Computed values

PBEsol with the coupling to phonons gives ZrTaN in P4/nmm, tetragonal a Sommerfeld coefficient γ of 4.75 mJ/(mol K²).
PBEsol with the coupling to phonons gives NbNi3 in Pmmn a Sommerfeld coefficient γ of 8.08 mJ/(mol K²).
PBEsol with the coupling to phonons gives Ba$_{2}$Ta$_{5}$O$_{9}$ in P4/mmm, tetragonal a Sommerfeld coefficient γ of 6.04 mJ/(mol K²).